DFT results

compound	space group	theory	result
ThSe3	P2_1/m	r²SCAN+rVV10	wavenumber of the softest optical phonon 44 1/cm; maximum zone-center phonon frequency with LO-TO splitting 288 1/cm; total bandwidth of hyperbolic dispersion 47 1/cm; frequency of the softest polar mode 45 1/cm
Ga2S3	Pmmn	r²SCAN+rVV10	wavenumber of the softest optical phonon 40 1/cm; maximum zone-center phonon frequency with LO-TO splitting 445 1/cm; total bandwidth of hyperbolic dispersion 139 1/cm